Calculated properties

[DFT-PBE] ReMoS4 (space group Cm), sheet, 1 layer: density of states within about 0.2 eV of the Fermi level = 0.511 states/eV per atom
[PBE+D3(BJ)] GeSiCSn (space group P3m1), (11-20) facet, 5.6 Å film: density of states within about 0.2 eV of the Fermi level = 0.323 states/eV per atom
[DFT-r2SCAN] diiron boride (space group I4/mcm), (101) facet, 4.8 Å film: density of states within about 0.2 eV of the Fermi level = 0.432 states/eV per atom, spin polarisation near the Fermi level = -3.91 %, largest spin moment on one atom = 2.693 μB
[DFT-PBEsol] NiPtGeSi (space group Pmn21), (100) facet, 5.3 Å film: density of states within about 0.2 eV of the Fermi level = 0.531 states/eV per atom
[DFT (LDA)] Fe3Mn2, (100) film, about 10 Å thick ({211} on the underlying cubic axes), with Co for the outermost Mn (remark: doubtful: the cells may be in different spin or electronic states, so their differences needn't come from the stated change): density of states within about 0.2 eV of the Fermi level = 1.624 states/eV per atom
[PBE+D3(BJ)] TaS2 (space group R-3m), sheet, 4 layers: density of states within about 0.2 eV of the Fermi level = 0.476 states/eV per atom
[DFT-PBEsol] B2 PdMn, (110) facet, 4.3 Å film (remark: not the ground state): density of states within about 0.2 eV of the Fermi level = 0.485 states/eV per atom, spin polarisation near the Fermi level = -42.67 %
[DFT-r2SCAN] AgCuAl2 (space group Imm2), (100) surface, 8.7 Å film: density of states within about 0.2 eV of the Fermi level = 0.387 states/eV per atom
[r2SCAN+rVV10] ZrTaS4 (space group P2/m): density of states within about 0.2 eV of the Fermi level = 0.328 states/eV per atom
[DFT (LDA)] PtTe (space group R-3m): density of states within about 0.2 eV of the Fermi level = 0.489 states/eV per atom, mean Fermi velocity = 7.814 10⁵ m/s
[DFT-r2SCAN] RhRu (space group C2), (100) facet, 9.1 Å film: density of states within about 0.2 eV of the Fermi level = 1.177 states/eV per atom
[DFT-r2SCAN] Ag3Pd (space group I4/mmm), (100) facet, 10.3 Å film: density of states within about 0.2 eV of the Fermi level = 0.263 states/eV per atom